Computed values

HSE gives Cu₂Zn₃ intermetallic in P3̄m1 an electronic DOS in a window of about ±0.2 eV centered on the Fermi energy of 0.309 states/eV per atom.